DFT results

Formula	Symmetry	Method	Result
Mn2FeBe3	P-3m1	r²SCAN	formation enthalpy -0.13 eV/atom
RbUBe4As4	P4/mmm	r²SCAN	formation enthalpy -0.50 eV/atom
Hf5Ga4Pb	Pmmn	r²SCAN	calculated energy gap 0.00 eV
LiPO2F2	Pnma	PBE0	formation enthalpy -2.59 eV/atom
BaNb5O8	P4/m	r²SCAN	theoretical density 6.71 g/cm³; formation energy with respect to competing phases -3 meV/atom; atomization energy per atom 6.79 eV/atom; Fermi-level density of states 0.13 per eV per atom
InF	P4/nmm	r2SCAN+rVV10	theoretical density 5.99 g/cm³; formation energy with respect to competing phases 19 meV/atom; atomization energy per atom 3.64 eV/atom; Fermi-level density of states 0.07 per eV per atom
Mg3SiS4Br2	P-1	r²SCAN	average volume per atom 21.8 Å^3/atom
PtZrSe2S2	R-3m	r2SCAN+D4	formation enthalpy -1.12 eV/atom
Mn3O4(OH)4	R3m	r2SCAN+U	formation enthalpy -1.43 eV/atom
LaUO4	I4_1/a	PBE	maximum local magnetic moment 0.92 Bohr magnetons; magnetization 0.14 T; Fermi-level spin polarization magnitude 100 %; min(E_non-FM) − E_FM 15 meV per magnetic atom
AlB12C2	Cm	r²SCAN	magnetization M 0.00 μB/atom
KBiTi2O6	Imm2	r²SCAN	magnetization M 0.00 μB/atom